| Crystal | Symmetry | Case | Method | Remark | Result | experiment |
|---|---|---|---|---|---|---|
| ZnBeSiO4 | R3 | - | hybrid DFT (HSE06) | - | theoretical VBM–CBM gap 6.13 eV | - |
| Y4Cr2NbSbO14 | C2 | - | PBEsol, Reuss's bound at 300 K | - | bulk modulus in the Reuss approximation at 300 K calculated with the PBEsol functional 170.6 GPa | - |
| SrTaN2 (strontium tantalum nitride) | No. 166 | - | DFT (r2SCAN) | - | heat of formation -1.21 eV atom⁻¹ | - |
| Co3SnGe2 (cobalt tin germanide) | No. 191 | - | DFT (r2SCAN) | - | bulk modulus B 168 GPa | - |
| AgZnPS4 | I-4 | (100) surface | r2SCAN+rVV10 | - | ionization potential (IP) 6.32 eV | - |
| ordered GaGe0.75Si0.25Se | No. 164 | - | r2SCAN+D4 with independent particles and HSE06's gap, at long wavelengths | - | independent-particle birefringence Δn in the long-wavelength limit 0.011; independent-particle refractive index in the long-wavelength limit 2.94 | - |
| HfPd2Ag3 | P4/mmm | - | DFT-PBEsol | - | net magnetization 0.00 Bohr magnetons per atom | - |
| GeN4Ti5 | No. 194 | - | r2SCAN, for the best-conducting or the mean polarisation | above a zero of ε1 at 3.26 eV that is too damped to count | lowest plasmon energy (best-conducting or mean polarization) 13.73 eV | - |
| GaInMg3Sb8Sn3 | No. 81 | - | DFT (r2SCAN) | - | theoretical VBM–CBM gap 0.23 eV | - |
| HgGeSe3 | C2221 | wavelength: 470, thickness: 500, diameter: 20, bias: 1.2, gap: HSE06, bands: semilocal | HSE06, with r2SCAN's spin-orbit correction | - | theoretical bandgap of the photodiode absorber 1.61 eV | - |
| L21 Co2FeGa | - | (210) slab | DFT (r2SCAN) | - | vacuum work function 4.28 eV | - |
| wurtzite ZnS | P63mc | temperature: 300 | DFT (r2SCAN) | - | LTC in the direction of easiest heat flow at 300 K from the phonon Boltzmann equation at the r2SCAN level 37.71 W/m-K; lattice contribution to the thermal conductivity at 300 K (directional average, single isotope per element, r2SCAN + BTE) 40.40 W/m-K; Γ_4ph/Γ_total of heat-carrying phonons at 300 K (r2SCAN, BTE) 20.8 %; phonon mean free path at 50% cumulative lattice thermal conductivity at 300 K (BTE, r2SCAN) 395.0 nm; lattice thermal conductivity along the a axis at 300 K from the Boltzmann transport equation with r2SCAN 36.33 W/m-K; κ_lat,b (300 K, BTE, r2SCAN) 36.33 W/m-K | ZnS (wurtzite, P63mc): thermal conductivity = 27 W/(m K) (in the basal plane) |